Simulation summary

Task: estimate the DFT-PBE result for ordered AlP0.6Sb0.4 [R3m].
Answer: theoretical band gap 0.28 eV